First-principles data

Within r2SCAN+rVV10, the etch step *PdCl + *Cl → PdCl2(g) (the Pd is an adatom, and takes Cl from the terrace) on Pd(111) with 3.8 Cl/nm² on the terrace (1.05 nm² cell) (remark: r2SCAN+rVV10's magnetism here may be an artefact; the saddle may be that of another motion) is found to have a r(Pd-Cl) at the TS, bond formed of 3.80 Å, a Pd–Cl separation at the saddle point (shortest of 3 bonds broken in the reaction) of 2.39 Å, a Pd–Cl separation at the saddle point (longest of 3 bonds broken in the reaction) of 2.96 Å and a lower bound on the imaginary frequency of the transition state of 57 cm⁻¹.